the Al(111)/ML WSe$_2$ contact was studied in r²SCAN+rVV10, where its unrelaxed work of separation W$_{sep}$ equals 0.363 J m-2, its interfacial spacing equals 3.425 angstrom, its work function Φ of the contact equals 4.134 eV and its vacuum level shift on adding the 2D layer equals 0.022 eV.
Within r²SCAN+rVV10, Fm-3m ZrO2(111) on monolayer MoS2 (remark: this method missed its lab check) is found to have an out-of-plane ε$_∞$ of the film of 5.34.
NbAu$_2$/Si(100) was studied in r2SCAN, where its energy per unit interface area equals 0.91 J m-2.
monolayer BiOI on PdTe2 was studied in r²SCAN+rVV10, where its unrelaxed work of separation W$_{sep}$ equals 0.231 J m-2, its interfacial spacing equals 3.635 angstrom, its work function Φ of the contact equals 4.799 eV and its vacuum level shift on adding the 2D layer equals -0.110 eV.
P63/mmc AuSn(0001) on Fm-3m K2SiF6(111) was studied in r²SCAN+rVV10 with HSE06 band edges (remark: this method failed a lab check: a barrier's change between two metals on one substrate), where its Schottky barrier to the conduction band equals 4.37 eV and its Schottky barrier to the valence band equals 5.83 eV.
Within r²SCAN+rVV10, a tetragonal MoSi$_2$(110)/tetragonal Sr$_2$ZnN$_2$(001) junction (remark: this method failed a lab check: work of separation) is found to have a W$_{sep}$ of 1.07 J m-2.
Within r²SCAN+rVV10, quartz-type SiO$_2$(0001) with a Ru(0001) overlayer (remark: this method failed a lab check: a work of adhesion's change between two substrates) is found to have a W$_{sep}$ of 0.34 J m-2, a work of adhesion (lesser of the work of separation and twice the metal surface energy) of 0.34 J m-2 and a θ$_c$ of 154 deg.
CaO(001) with a Li(110) overlayer was studied in r²SCAN+rVV10, where its interfacial separation equals 2.55 angstrom.
Within r²SCAN+rVV10 with HSE06 band edges, the cubic TiN(100)/rhombohedral SrCN$_2$(01$\bar{1}$2) interface (remark: this method failed a lab check: a barrier's change between two metals on one substrate) is found to have a Schottky barrier to the conduction band of 1.25 eV and a Schottky barrier to the valence band of 3.16 eV.
GaN with an a-Zr$_{0.8}$Al$_{0.2}$O$_{1.16}$N$_{0.5}$ overlayer was studied in dielectric-dependent PBE0 (remark: a learned potential made the glass), where its theoretical band gap of the dielectric equals 4.027 eV.
bilayer GaSe was studied in r²SCAN+rVV10 (remark: this method failed a lab check: work of separation), where its work of separation W$_{sep}$ equals 0.238 J m-2.
a hexagonal Cr$_2$AlC(0001)/tetragonal CuGaTe$_2$(110) junction was studied in r²SCAN+rVV10, where its shortest interatomic distance across the interface equals 2.38 angstrom and its interface dipole potential equals 0.51 eV.
Within HSE06 + SOC, the AlAs$_{0.875}$Sb$_{0.125}$/GaAs heterojunction (substrate: GaAs(110)) is found to have a ΔE$_c$ (second layer relative to the first layer) of -0.026 eV, a ΔE$_v$ (first layer relative to the second layer) of -0.268 eV, a theoretical bandgap of the first layer of 1.599 eV and a theoretical bandgap of the second layer of 1.304 eV.
I41/amd GdVO4(100) on I41/amd YPO4(100) was studied in r²SCAN+rVV10 with HSE06 band edges (remark: 4f levels left out), where its ΔE$_v$ (film relative to the substrate) equals -0.08 eV and its ΔE$_c$ (film relative to the substrate) equals -3.49 eV.
Within r²SCAN with hybrid band edges, amorphous Tb0.6Si0.4O1.7 on GaN (remark: a learned potential made the glass; this method failed a lab check: barrier for electrons; 4f levels left out) is found to have a ΔE$_c$ (insulator relative to the semiconductor) of 2.473 eV.
a cubic Yb(111)/trigonal Ge$_2$Sb$_2$Te$_5$(0001) junction was studied in r²SCAN+rVV10 (remark: this method failed a lab check: work of separation), where its W$_{sep}$ equals 1.38 J m-2.